Simulation summary

OH-terminated amorphous Ta2O5 (4.7 OH nm⁻²), reaction Hf(NMe2)4 → HfC8H24N4(H2)* (in which the surface's O-H bond parts, with what it took from the surface in brackets; Hf(NMe2)4 = tetrakis(dimethylamido)hafnium) at a full inhibitor layer of trimethoxy(propyl)silane (bound by Si(nPr)(OMe)3 + H* → SiC5H13O2* + CH4O; 1.6 per nm²), 1.27 nm² cell | ωB97M-V//r²SCAN+rVV10 (remark: not checked against measurements; one patch of a glass that a learned potential made; the slab has a lower form; the top may be a constrained point on the way into the layer) | ETS relative to the separated reactants: -0.27 eV
O at an interstitial site in amorphous In-Zn oxide (In:Zn = 1:3 at. ratio), at a site where it rests at charge 0 as a peroxide ion, with O bonded to Zn at 1.94 Å, Zn at 2.08 Å, Zn at 2.15 Å, and O bonded to Zn at 1.99 Å, Zn at 2.14 Å, Zn at 2.29 Å | DD-PBE0 (remark: a learned potential made the glass; not checked against measurements, and a related check on crystals missed; a single hole may be bound too weakly; one site in one model; includes a lasting rearrangement of the glass; a lower form of another sort isn't counted) | charge-state transition level (0/-1) under the CBM: 0.05 eV | charge-state transition level (-1/-2) under the CBM: 1.61 eV | charge-state transition level (0/-1) referenced to the VBM: 2.73 eV | charge-state transition level (-1/-2) referenced to the VBM: 1.16 eV